## tetragonal Zr4NiGa(101) surface [P4/mcc, no. 124], 6.1 Å slab
r2SCAN+rVV10 results
electron work function: 3.69 eV

## orthorhombic Fe5Ga(100) surface [Cmmm, no. 65], 3.9 Å slab
r²SCAN results
electron work function: 4.61 eV

## La5IrGa2 [Pbam], (100) surface, 19.8 Å film
GGA-PBEsol results
electron work function: 2.59 eV

## B2 PtAl(110) surface, 4.3 Å slab
vdW-DF-cx results
electron work function: 5.10 eV

## Y6C2NTe3, thin (010)-oriented layer, ~11 Å slab cut parallel to {11-20} of the hexagonal parent structure, with Se occupying the outermost Te sites
GGA-PBEsol results
electron work function: 3.07 eV

## orthorhombic Ni2AuGa(001) surface [Pmma, no. 51], 12.3 Å slab
r²SCAN results
electron work function: 4.86 eV

## tetragonal Sc3TiIr4(110) surface [P4/mmm, no. 123], 6.6 Å slab
r²SCAN results
electron work function: 4.28 eV

## Ti2WCu4Al [P21/m], (010) surface, 5.0 Å film
GGA-PBEsol results
electron work function: 3.86 eV

## orthorhombic Sb4SeTe5(100) surface [Imm2, no. 44], 4.3 Å slab
r2SCAN+D4 results
electron work function: 4.11 eV

## hexagonal MoRu2(0001) surface [P6_3/mmc, no. 194], 6.5 Å slab
rMS-RPBEl results
electron work function: 4.40 eV

## orthorhombic Sc2Co2Zn(100) surface [Immm, no. 71], 9.8 Å slab
vdW-DF2 results
electron work function: 3.51 eV

## Sc2PdCu2, thin (110)-oriented layer, ~12 Å thick, indexed on the ordered crystal's axes, outermost Cu replaced by Au
HSE results
electron work function: 3.91 eV

## Mg3Ir2RhIn3 [P-62m], (10-10) surface, 13.2 Å film
GGA-PBEsol results
electron work function: 4.17 eV

## tetragonal La3Fe2B2N3(100) surface [I4/mmm, no. 139], 3.6 Å slab
PBEsol+SOC results
electron work function: 2.56 eV

## tetragonal LaPd5Ag2(100) surface [I4/mmm, no. 139], 8.3 Å slab
r²SCAN results
electron work function: 4.04 eV

## BaCa2Mg2In2 [R-3m], (11-20) surface, 12.7 Å film
AM05 results
electron work function: 2.52 eV

## rhombohedral Mg3Au2Ag2(0001) surface [R-3m, no. 166], 6.7 Å slab
r2SCAN+SOC results
remark: doubtful
electron work function: 3.78 eV

## Sc2Zn2Sn, thin (100)-oriented layer, ~10 Å thick, indexed on the ordered crystal's axes, outermost Sc replaced by Lu
HSE results
electron work function: 3.39 eV

## monoclinic HfZr2NbS8 [C2/m, no. 12], 2D form, 2-layer stack
MS1 results
electron work function: 5.46 eV

## Ti3Nb3GeSi2, thin (10-10)-oriented layer, ~12 Å thick, indexed on the ordered crystal's axes, outermost Si replaced by Pb
HSE results
electron work function: 4.29 eV

## rhombohedral BaLa2Co(11-20) surface [R3m, no. 160], 4.1 Å slab
r²SCAN results
electron work function: 2.62 eV

## CoPt2Cu, thin (110)-oriented layer, approx. thickness 8 Å, Al instead of the outermost Co
DFT-LDA results
electron work function: 5.25 eV

## orthorhombic PdAg2(100) surface [Pnma, no. 62], 11.5 Å slab
rev-vdW-DF2 results
electron work function: 4.77 eV

## HfN, (11-20) film, about 8 Å thick, with Ti for the outermost Hf
GGA-PBEsol results
electron work function: 3.42 eV

## VIr2Al8 [Immm], (001) surface, 5.5 Å film
DFT-LDA results
electron work function: 4.45 eV

## cubic V3Ir(110) surface [Fm-3m, no. 225], 6.3 Å slab
r²SCAN results
electron work function: 4.73 eV

## Ti2Ga [Cmcm], (001) surface, 4.5 Å film
r²SCAN results
electron work function: 4.46 eV

## tetragonal LaNiBN(100) surface [P4/nmm, no. 129], 5.6 Å slab
GGA-PBEsol results
remark: doubtful
electron work function: 2.94 eV

## monoclinic Nb2NiAs(010) surface [P2_1/m, no. 11], 3.6 Å slab
GGA-PBEsol results
electron work function: 4.21 eV

## ZrTiSe2Te2, substitutional tantalum on the zirconium site (TaZr) in a sheet, site fraction 1/12
GGA-PBEsol results
electron work function: 4.82 eV

## monoclinic Ba6O5F(010) surface [C2/m, no. 12], 11.6 Å slab
HISS results
electron work function: 2.58 eV

## MgScZr [I4mm], (100) surface, 8.0 Å film
GGA-PBEsol results
electron work function: 3.22 eV